First-principles data

According to r2SCAN with semicore states, a Zn atom (bonded to 4 O at 1.90 to 2.08 Å) in amorphous Ga-Zn oxide (Ga:Zn = 1:5) (defect-free, quenched sample 2) (remark: such values missed their lab check; a learned potential made the glass) has a ⁶⁷Zn NQCC (C_Q) of 27.5 MHz.

According to r²SCAN, a Zn atom (bonded to 4 O; 2.77 Å from the defect) at an O vacancy (charge +2; the missing O was bonded to 2 In and 1 Zn; nearest metals Zn at 2.8 Å, In at 2.9 Å, Zn at 3.2 Å, In at 3.3 Å and Ga at 3.6 Å) in amorphous InGaZnO₄ with a low mass density of 5.53 g cm⁻³ (remark: such values missed their lab check; a learned potential made the glass) has a ⁶⁷Zn NQCC (C_Q) of 29.7 MHz and an asymmetry parameter η of the electric field gradient tensor of 0.05.

At the HSE06 on r2SCAN geometries level, a Zn atom (bonded to 4 O at 1.94 to 2.02 Å) (the 3rd highest in coupling of 3 such) in amorphous In-Zn oxide (In:Zn = 1:3) (defect-free, quenched sample 4) (remark: such values missed their lab check; a learned potential made the glass) shows a ⁶⁷Zn NQCC (C_Q) of 14.6 MHz.

According to LAK on r2SCAN geometries, a Zn atom (bonded to 4 O; 3.73 Å from the defect) at an O vacancy holding one H (charge -1; as H on metal; the missing O was bonded to 2 Ga and 1 Zn; nearest metals Zn at 1.2 Å, Ga at 1.8 Å, Ga at 2.2 Å, Zn at 3.1 Å and Zn at 3.6 Å) in amorphous phase of In-Ga-Zn-O with 1:3:2 cation stoichiometry (remark: such values missed their lab check; a learned potential made the glass; metals trap two of the electrons, and in HSE06 such forms are almost never as stable as charge +1; includes a lasting rearrangement of the glass; the sign means little, as η is near 1) has a ⁶⁷Zn NQCC (C_Q) of -22.7 MHz.

According to LAK on r2SCAN geometries, a Zn atom (bonded to 4 O; 3.63 Å from the defect) at interstitial H (charge -1; as H on metal; nearest metals Ga at 1.6 Å, In at 2.4 Å, Zn at 2.9 Å, Ga at 2.9 Å and Ga at 3.0 Å) in amorphous In-Ga-Zn oxide (In:Ga:Zn = 1:3:6) (remark: such values missed their lab check; a learned potential made the glass; usually not the lowest form at this charge) has a ⁶⁷Zn NQCC (C_Q) of -17.5 MHz.

At the r²SCAN level, a Zn atom (bonded to 5 O; 3.75 Å from the defect) at an O vacancy (charge +2; the missing O was bonded to 3 In; nearest metals In at 2.3 Å, In at 2.6 Å, In at 2.6 Å, Zn at 2.9 Å and In at 2.9 Å) in amorphous phase of In-Ga-Zn-O with 5:1:3 cation stoichiometry (remark: such values missed their lab check; a learned potential made the glass) shows a ⁶⁷Zn NQCC (C_Q) of 15.5 MHz and an asymmetry parameter η of the electric field gradient tensor of 0.28.

According to LAK on r2SCAN geometries, a Zn atom (bonded to 4 O; 3.53 Å from the defect) at an O vacancy holding one H (charge +1; as H on metal; the missing O was bonded to 4 Zn; nearest metals Zn at 1.8 Å, Zn at 2.0 Å, Zn at 2.5 Å, Zn at 3.0 Å and Ga at 3.0 Å) in a-GaZnO (Ga:Zn = 1:2) (remark: such values missed their lab check; a learned potential made the glass) has a ⁶⁷Zn NQCC (C_Q) of 14.1 MHz.

According to HSE06 on r2SCAN geometries, a Zn atom (bonded to 4 O and 1 H; to 4 O without the defect; 2.04 Å from the defect) at an O vacancy holding two H (charge 0; as two H on metals; the missing O was bonded to 1 In and 2 Zn; nearest metals Zn at 2.2 Å, In at 2.2 Å, Zn at 2.4 Å, In at 2.9 Å and Zn at 3.2 Å) in amorphous phase of In-Ga-Zn-O with 2:1:3 cation stoichiometry (remark: such values missed their lab check; a learned potential made the glass; the sign means little, as η is near 1) has a ⁶⁷Zn NQCC (C_Q) of -15.8 MHz.